At the r2SCAN level, AuCu3-type ScGa₃ (at the r2SCAN equilibrium geometry) shows a ballistic-limit conductance per cross-sectional area, current crossing the (001) plane of 0.817 ×10¹⁵ S/m², a ballistic-limit conductance per cross-sectional area, current crossing the (110) plane of 0.814 ×10¹⁵ S/m² and a ballistic-limit conductance per cross-sectional area, current crossing the (111) plane of 0.796 ×10¹⁵ S/m².